DFT results

When a silver dopant on a palladium site in tetragonal PdPtSi (space group I-4m2, tetragonal) (substituted fraction x = 1/8) is calculated with GGA-PBE, the density of states within about 0.4 eV of the Fermi level is 0.446 states/eV per atom.
When a two-dimensional crystal of monoclinic WSeS (space group C2/m, monoclinic) (4-layer-thick film) is calculated with r²SCAN+D3(BJ), the cleavage energy is 0.47 J/m².
When the (0001) 4H-Ge surface (H-terminated 20.0 Å slab) is calculated with GGA-PBE, the surface energy relative to the bulk and H2 molecules is 0.281 J/m².
We ran MACE-MPA-0 (machine-learned potential) on the (0001) surface of ilmenite CdSnO3 (space group R-3) (20.0 Å film) and found that its surface energy is 0.63 J/m².
When TiHf2NbSi4 (space group Pmmm) is calculated with GGA-PBE, the volume is 16.5 Å³ per atom.
When the (110) surface of chalcopyrite CuGaTe2 (space group I-42d) (8.5 Å film) is calculated with WC (remark: doubtful: it includes the strain energy of another functional's geometry), the surface energy is 0.42 J/m².
Measurements on bulk Cs2SnCl6 (vacancy-ordered double perovskite, Fm-3m) find a band gap of 3.9 eV. We ran HSEsol on the (111) surface of Cs2SnCl6 (space group Fm-3m) (5.8 Å film) and found that its theoretical smallest direct gap is 4.287 eV.
Measurements on NiSi2 (Fm-3m) find a work function of 5.03 eV. When the (110) CaF2-type NiSi2 surface (film thickness 15.2 Å) is calculated with GGA-PBE, the work function is 4.63 eV.
We ran WC on the (001) surface plane of galena (PbS) (film thickness 12.0 Å) and found that its surface energy is 0.29 J/m².
In the lab, BN (cubic, F-43m) shows an electron affinity of -0.3 eV. When the (11-20) w-BN surface (film thickness 7.7 Å) is calculated with GGA-PBE, the electron affinity is 2.66 eV.
When a tin dopant on an arsenic site (next to 3 Ga and 1 In) in monoclinic Al2Ga2InAs5 (space group Cm, monoclinic) (substituted fraction x = 1/15) is calculated with LDA, the theoretical gap between filled and empty levels is 0.000 eV.
We ran optB88-vdW on monoclinic MoWSi4 (space group C2/m, monoclinic) (remark: doubtful: it includes the strain energy of another functional's geometry) and found that its formation energy is -0.19 eV per atom.
As measured, AlN (phase not stated) has an electron affinity of 1.9 eV (clean surface, approximate). We ran r²SCAN+D3(BJ) on the (11-20) layered hexagonal AlN surface (space group P6_3/mmc, hexagonal) (film thickness 5.0 Å) and found that its electron affinity is 2.64 eV.
We ran MACE-MPA-0 (machine-learned potential) on orthorhombic PtCo2Fe (space group Pmmm, orthorhombic) and found that its shear modulus (Hill average) is 73.63 GPa, its Young's modulus (Hill average) is 195.6 GPa, its Poisson's ratio (Hill average) is 0.328, its longitudinal speed of sound in a polycrystal is 4.864 km/s, its transverse speed of sound in a polycrystal is 2.461 km/s and its elastic Debye temperature is 353.1 K.
We ran GGA-PBEsol on a neutral Al vacancy (4-fold site) in ScAl3C3 (space group P63/mmc) (42-atom cell) (remark: doubtful: the moment doesn't fit the electron count, so bands are partly filled on this k-mesh) and found that its net spin moment of the cell is 0.513 μB and its largest spin moment on one atom is 0.065 μB.
When monoclinic SnZn2GeN4 (space group Pc, monoclinic) is calculated with PET-MAD-S 1.6 (machine-learned potential), the elastic Debye temperature is 521.5 K.
We ran GGA-PBEsol on a tungsten dopant on a niobium site (next to 6 N) in trigonal Nb2TaCN2 (space group P3m1, trigonal) (substituted fraction x = 1/8) and found that its substitution energy is 1.07 eV.
We ran PET-MAD-S 1.6+D3(BJ) (machine-learned potential) on monoclinic AlIn2PAs2 (space group Cm, monoclinic) and found that its shear modulus (Hill average) is 31.55 GPa, its Young's modulus (Hill average) is 81.52 GPa, its Poisson's ratio (Hill average) is 0.292, its Vickers hardness (empirical estimate) is 4.763 GPa, its longitudinal speed of sound in a polycrystal is 4.726 km/s and its transverse speed of sound in a polycrystal is 2.561 km/s.
We ran GGA-PBEsol on a two-dimensional crystal of GaSe and found that its ionization potential is 5.88 eV.
We ran PET-OMAD-S (machine-learned potential) on the (11-20) rhombohedral Hg5Se2Te3 surface (space group R3m, rhombohedral) (film thickness 6.8 Å) and found that its surface energy is 0.17 J/m².
We ran PBE+D3(BJ) on trigonal GaInN2 (space group P3m1, trigonal) (remark: doubtful: it includes the strain energy of another functional's geometry) and found that its formation energy is -0.31 eV per atom.
We ran GGA-PBEsol on the (110) tetragonal WGeSi surface (space group I4mm, tetragonal) (film thickness 9.2 Å) and found that its surface energy is 2.22 J/m².
In experiments on Au4V (I4/m), the saturation moment per atom is 0.2 μB (approximate, one of several experimental values). When tetragonal Au4V (space group I4/m, tetragonal) is calculated with GGA-PBEsol, the net magnetic moment is 0.36 μB per atom.
When a neutral zirconium vacancy defect in trigonal ZrHf2S5Te (space group P3m1, trigonal) (36-atom host supercell) is calculated with PBE+D3(BJ), the mean outward shift of the defect site's first shell of neighbours is -0.035 Å and the largest shift of a host atom is 1.535 Å.
We ran GGA-PBE on Hf2TeSO10 (space group Pmc21) and found that its mean distance from Te to its 4 nearest neighbours is 1.809 Å.
We ran PBE+D3(BJ) on a sheet of SnSSe (space group P21/m) (2 layers) and found that its ionization potential is 6.05 eV.
We ran GGA-PBEsol on the neutral oxygen interstitial in fcc Ir (27-atom host supercell) and found that its density of states within about 0.4 eV of the Fermi level is 0.957 states/eV per atom.
When CsRbScTlCl6 (space group F-43m) is calculated with rSCAN (remark: doubtful: it includes the strain energy of another functional's geometry), the formation energy is -2.14 eV per atom.
When the (110) chalcopyrite GaCuSe2 surface (film thickness 4.0 Å) is calculated with LDA, the ionization potential is 5.70 eV.
We ran r²SCAN on the (0001) hexagonal V3S4 surface (space group P6_3/m, hexagonal) (film thickness 4.8 Å) and found that its mean distance to the nearest neighbour is 2.260 Å, its distance between the film's outermost nuclei is 3.978 Å and its shortest distance between two atoms is 2.174 Å.
We ran GGA-PBE on the (010) surface of Si2N2O (space group Cmc21) (11.1 Å film) and found that its surface energy is 1.99 J/m².
When Nb substituting for Mo in Li2HfMoO6 (space group R3) (1 in 4) is calculated with r²SCAN (remark: doubtful: it includes the strain energy of another functional's geometry), the substitution energy is 0.28 eV.